Simulation summary

We ran PBE on Mg3Au [P63/mmc] and found that its calculated E_gap is 0.00 eV.
In experiments on bulk BaO (NaCl type, Fm-3m), the smallest direct gap is 3.98 eV (single crystal, 2 K, direct gap at X point). When the (110) rock-salt BaO surface [Fm-3m, cubic] (thickness t = 9.8 Å) is calculated with HSE06@PBE, the calculated smallest direct gap is 2.772 eV.
When the (100) WMoSi4 surface [C2/m, monoclinic] (thickness t = 3.9 Å) is calculated with PBE, the density of electronic states g(E) within roughly 0.2 eV on either side of the Fermi level is 1.084 states/eV per atom.
We ran PET-MAD-S 1.6 (machine-learned potential) on Zn-site Ag in Li4Zn4AsP3 [P-43m, cubic] (substitution level 1/8) and found that its ΔE_sub is 1.13 eV.
When C-site B in Ti2GaC MAX phase [P6_3/mmc, hexagonal] (25% B-doped) is calculated with vdW-DF-cx, the density of electronic states g(E) within roughly 0.4 eV on either side of the Fermi level is 0.462 states/eV per atom.
When WSiC2 [R3m, rhombohedral] is calculated with PBE, the density of electronic states g(E) within roughly 0.2 eV on either side of the Fermi level is 0.394 states/eV per atom and the avg. Fermi velocity vF is 3.392 10⁵ m/s.
Experiment gives bulk GaAs (cubic, F-43m) a band gap of 1.35 eV. When the (110) cubic GaAs surface (thickness t = 6.0 Å) is calculated with HSE03, the calculated smallest direct gap is 1.336 eV.
When Al2NAs [P3m1] is calculated with HSE06, the calculated E_gap is 0.00 eV.